First-principles data

HSE06 predicts that P21/c monoclinic HfO2 in which S occupies 1.56% of the anion sites (Hf32O63S supercell, cell shape and volume relaxed to zero stress) (remark: not checked against measurements) has a shortest axis of the pseudocubic unit cell of 5.133 angstrom, an intermediate pseudocubic lattice constant of 5.213 angstrom and a longest pseudocubic axis of 5.274 angstrom.

optB88-vdW//rev-vdW-DF2 predicts that SiHCl3 on the CH3-modified NbSi2(10-12) slab (silicon termination, initial CH3 surface density 7.8 per nm²) (1.53 nm² of surface per periodic cell) (remark: the same calculation in rev-vdW-DF2 missed its lab check on clean surfaces; the surface itself rearranges; may include a further rebuilding of the surface) has an adsorption energy E_ads (negative = bound) of -0.51 eV.

DD-r2SCAN + one-dimensional multiphonon theory with HSE06 coupling gives Ga on In's site next to a vacancy of In in bixbyite In2O3 in Ia-3 (on the In site with 6 O neighbours at a mean 2.19 Å and the In site with 6 O neighbours at a mean 2.19 Å, net spin 1 μB at charge -2 and 0 μB at charge -3, in a metastable form at charge -3) (remark: one charge is never the lowest (negative U); the host also self-traps holes; from an extrapolated curve; other routes probably dominate; such values missed their lab check badly, and real capture can be far faster) a hole capture cross-section σp at 300 K via direct multiphonon emission, defect charge q = -3 before capture of 1e-18 cm².

r2SCAN+rVV10 predicts that the reaction O-H* + Mn(iPr-amd)2 → O-Mn(iPr-amd)* + HiPr-amd (first ligand exchange; iPr-amd = N,N'-diisopropylacetamidinato) on hydroxylated monoclinic HfO2(-111), with 2.3 terminal OH and 2.3 bridging OH per nm² (1.31 nm² cell) (remark: this method missed its lab check on barriers; a barrierless path may exist) has an overall activation energy, largest rise from any state to a later one, with desorption included of 0.90 eV.

r2SCAN gives an In atom (bonded to 5 O and 1 H; to 6 O without the defect; 2.03 Å from the defect) at an O vacancy holding two H (charge +2; as one H on metal and a hydroxyl; the missing O was bonded to 4 In; nearest metals In at 2.1 Å, In at 2.3 Å, In at 2.5 Å, In at 2.6 Å and Ga at 3.3 Å) in In-Ga-Zn oxide (amorphous, 4:1:1 metal atomic ratio) (remark: such values missed their lab check, which had only other elements; a learned potential made the glass) a ¹¹⁵In quadrupole coupling C_Q (eQV_zz/h) of -180 MHz and a quadrupolar asymmetry parameter ηQ of 0.88.

harmonic transition-state theory on r2SCAN+rVV10//rev-vdW-DF2 gives the elementary step CHCHC* → CHC* + CH* on Ti5Si3(0001) with mixed Si/Ti termination (remark: the same calculation in rev-vdW-DF2 missed its lab check on barriers; run without spin, with rev-vdW-DF2's change with spin added; the program warned about an electronic state) a log₁₀ of the forward rate constant kf (s⁻¹) at 200 °C of -0.1, a log₁₀ of the forward rate constant kf (s⁻¹) at 300 °C of 2.2, a log₁₀ of the forward rate constant kf (s⁻¹) at 400 °C of 3.8 and a log10(k_rev/s⁻¹) at 300 °C, per site at unit coverages of -7.5.

ωB97M-V//r2SCAN+rVV10 predicts that SiH3(NMe2) adsorbed on Si(111), with one F on each top Si atom (0.87 intact molecules per nm²) (remark: not checked against measurements; an idealized termination) has an adsorption energy (negative if bound) of -0.47 eV.

r2SCAN+rVV10//rev-vdW-DF2 predicts that HF adsorbed on Ru(0001) precovered with 13.8 O per nm² (1.02 nm² cell) (remark: the same calculation in rev-vdW-DF2 missed its lab check on clean surfaces) has an adsorption energy E_ads (negative = bound) of -0.27 eV and a ΔE_ads relative to the clean surface (positive = weaker adsorption) of 0.06 eV.

r2SCAN with semicore states gives an O atom (bonded to 1 In and 2 Ga at 1.83 to 2.25 Å) in In-Ga-Zn oxide (amorphous, 1:4:1 metal atomic ratio) (defect-free, melt-quenched sample 4) (remark: such values missed their lab check; a learned potential made the glass) an electric quadrupole coupling constant C_Q of the O-17 nucleus of 4.06 MHz.

ωB97M-V//ωB97X-D3(BJ) gives the gas-phase reaction WF6 + Si(OOH)(OSiH3)3 → W(OOSi(OSiH3)3)F5 + HF (second reactant: a molecular model of a hydroperoxide; surface modeled: silica) (remark: not checked against measurements; the new group bends back onto the metal, which a surface may not allow) a heat of reaction ΔH at 298 K of 7.5 kJ/mol, a molar Gibbs energy change on reaction at 100 °C and a pressure of 1 bar of 22.6 kJ/mol, a molar Gibbs energy change on reaction at 200 °C and a pressure of 1 bar of 27.1 kJ/mol, a molar Gibbs energy change on reaction at 300 °C and a pressure of 1 bar of 31.6 kJ/mol and a molar Gibbs energy change on reaction at 400 °C and a pressure of 1 bar of 36.1 kJ/mol.

HSE06 predicts that Ca on Sn's site in rutile SnO2 in P42/mnm (charge +1, spin 3/2, about Cs symmetry, nucleus: Ca with 6 O at 2.16 to 2.36 Å, part of the defect, 2.29 Å from the atom with the most spin) (remark: the ground state is unsure) has a CQ(⁴³Ca) of -4.65 MHz, an electric field gradient asymmetry parameter of 0.76, a net unpaired spin inside the atomic Voronoi polyhedron of -0.010 electrons, a s-projected spin magnetization within the atom's PAW sphere of -0.004 electrons, a spin-up minus spin-down p occupation in the atom's PAW sphere of -0.002 electrons and an atomic d spin population ρd (PAW sphere) of -0.008 electrons.

rev-vdW-DF2 gives the loss of H from Rh(acac)* to give Rh(CH3C(O)CHC(CH2)O)* and H* on Rh(100) (acac: acetylacetonate) (remark: this method missed its lab check) a transition-state energy relative to the adsorbed reactant of 0.30 eV.

r2SCAN predicts that Si3Ge in the P-4m2 structure with 1.04% substitution of Si by Tl (3.8×10²⁰ cm⁻³) (ordered alloy host, neutral periodic dopants, site surrounded by 2 Si and 2 Ge, undoped r2SCAN lattice kept, Wyckoff site symmetry mm2) (remark: not checked against measurements; another form is close in energy, and other methods may prefer it) has an average distance from Tl to its nearest neighbors of 2.557 angstrom, a min. NN distance of Tl of 2.523 angstrom, a longest bond length around Tl of 2.591 angstrom, a distance of Tl from the ideal lattice position of 0.05 angstrom, an average first-nearest-neighbor (1NN) distance at the host site prior to substitution of 2.379 angstrom and an average relative change in lattice parameter for an unconstrained cell of 0.165 %.

transition-state theory on rev-vdW-DF2//r2SCAN+rVV10 gives the reaction O-ZrI3* + H2O → O-ZrI2(OH)* + HI (co-reactant's ligand exchange; following O-H* + ZrI4 → O-ZrI3* + HI; the grafted Zr is bonded to one O and one OH of the surface) on α-cristobalite SiO2(101) with 4.9 single silanols per nm² (1.63 nm² cell) (remark: r2SCAN+rVV10 missed its lab check on barriers) a log10 surface reaction rate constant (s⁻¹, from the adsorbed state, 400 °C) of 6.4.

r2SCAN+rVV10 gives rutile-structured TiO2 with Lu-for-Ti and F-for-O substitutions (1 and 1, respectively, per 16-f.u. supercell) (lowest-energy configuration found, relaxed to zero stress, space group Cm, parent rutile axes with a ≤ b) (remark: not checked against measurements; the rutile cell can't hold a distortion that may lower it; the cell is polar, so this may be a frozen ferroelectric's response; undoped rutile TiO2 comes out much too soft; includes local shifts around the defects) an ionic polarisation (point-charge model, formal valences) of 3.2 μC/cm2.

r2SCAN+rVV10 predicts that the reaction Ta-O + H2S → Ta-SH + H-O of one molecule with one Ta-O bond in a-Ta2O5 (before reaction, molecule next to a 1.9 Å scissile bond chosen as representative, where the attacked tantalum has 6 O ligands and the leaving oxygen binds 2 Ta at 141° to the bond) (remark: a learned potential made the glass; other bonds change too) has a Ta–O distance (attacked atom to leaving atom) of 1.90 angstrom, an internuclear distance r between the attacked tantalum and the sulfur of the attacking molecule of 2.46 angstrom, a distance between the S of the molecule and the transferred H of 1.37 angstrom and a distance between the leaving O and the transferred H of 2.91 angstrom.

RPBE//r2SCAN+rVV10 predicts that the reaction 1/2 H2(g) → H(surface) on monolayer H-terminated Ge(110) (one H per top Ge atom) after uptake of a further 8.8 H atoms per nm² (simulation cell with a 1.36 nm² cross-section parallel to the surface) (remark: r2SCAN+rVV10 missed its lab check on metals; a rebuilt layer, which a real surface needn't reach) has a mean reaction energy between zero coverage and this coverage of 0.24 eV.

rev-vdW-DF2 predicts that SiClI* → SiCl* + I* on the Ni/Si-terminated NiSi(010) surface (lattice parameters b < a < c) (remark: this method missed its lab check) has a transition-state energy relative to the adsorbed reactant of 0.21 eV.

HSE06 predicts that an N vacancy near the interface of Al2O3 on GaN(0001) (4.1 Å into the GaN from interface 1, the Ga face, (0001), of GaN against Al2O3) (remark: one site in one model; shallow levels aren't counted) has a stable charge state at the VBM of GaN of 3 e and an equilibrium charge state with EF at the conduction band edge of GaN of -1 e.

r2SCAN+rVV10 gives the band of the N-H stretch of weakly hydrogen-bonded NH bonded to two Si (2 modes per cell) at the reacting site after the step N-H* + N-Hf(NH2)3* → (N)2Hf(NH2)2* + NH3 (earlier: HfCl4 binds at N-H and loses Cl as HCl, then NH3 replaces the grafted group's Cl with NH2, releasing HCl (three times)) on β-Si3N4(0001) with 6.0 NH2 and 6.0 NH per nm² (1.5 nm² cell) (remark: the product may have lower forms) a mean length of the bonds involved in the stretch of 1.019 angstrom, a Cartesian IFC between the bonded atoms in the bond direction of 39.0 eV/Å² and a d(H···N) of 2.49 angstrom.

RPBE ΔSCF on r2SCAN+rVV10 geometries gives an I atom (in I3Ti; bonded to Ti) of reacted TiI4 (split into I3Ti (on Ir and O) and I (on Ir)) on Ir(111)-(2×2)-O (θ = 1/4, fcc sites) (adsorbed at a surface density of 0.98 × 10¹⁴ per cm²) (remark: its lab check passed, but had no case like this; other products may be lower) a BE(I 3d5/2) relative to the Fermi edge with single-line experimental calibration of 618.58 eV.

harmonic transition-state theory on optB88-vdW//rev-vdW-DF2 predicts that dissociation of adsorbed MoBr into adsorbed Mo and Br on Si-terminated Mo3Si(110) precovered with 14.8 Si per nm² (1.35 nm² of surface per periodic cell) (remark: the same calculation in rev-vdW-DF2 missed its lab check on clean surfaces' barriers; the surface itself rearranges; the layer has a lower arrangement that the search missed; the layer rearranges into a higher form than its reference, and a lower one may exist) has a log₁₀ of the forward rate constant kf (s⁻¹) at 200 °C of 3.6, a log₁₀ of the forward rate constant kf (s⁻¹) at 300 °C of 5.1, a log₁₀ of the forward rate constant kf (s⁻¹) at 400 °C of 6.1 and a log10(k_rev/s⁻¹) at 300 °C, per site at unit coverages of 10.8.

PBEsol on HSE06 geometries gives the complex formed by a W-on-Hf substitution and a Sr-on-Hf substitution (WHf–SrHf) in HfZrO4 (hafnium zirconium oxide) in Pc, No. 7 (polar orthorhombic phase, Hf and Zr in alternate (001) planes, charge +1, spin 1/2, about C1 symmetry, nucleus: Zr with 7 O at 2.02 to 2.33 Å, 2.1 Å from the atom with the most spin) (remark: this charge is never the stable one; the isotropic part is numerically unsure by about 3 MHz; the isotropic part lacks core polarization) an isotropic hyperfine parameter a for zirconium-91 of 11.0 MHz.

PBE0-D3(BJ)/SMD//B3LYP-D4 predicts that the aqueous cleavage of the Mo-O bond of MoO2(OH)-OMoO2OH (a cluster model of MoO3) by HF2⁻ (2 further explicit waters, etchant at 1 mol/L, a path on which the metal first binds the new group) (remark: this method missed its lab check; the change with temperature is unreliable; the metal has fewer neighbors than in many solids, so may react far more easily than its film; the metal may hold too few waters; ωB97M-V's barriers on metals are below measured ones; forms with a further bridge, which can be much lower, were left out) has a log10(k_Eyring/s⁻¹) per bond at 80 °C with 1 mol/L etchant of 8.8.